Calculated properties

C6N6O3 in P63/m, hexagonal was studied in rVV10, where its polycrystalline shear modulus in the Voigt-Reuss-Hill approximation equals 5.57 GPa, its polycrystalline Young's modulus (Hill) equals 14.70 GPa, its single-crystal elastic constant C11 equals 24.10 GPa, its single-crystal elastic constant C12 equals 8.70 GPa and its single-crystal elastic constant C13 equals 8.50 GPa.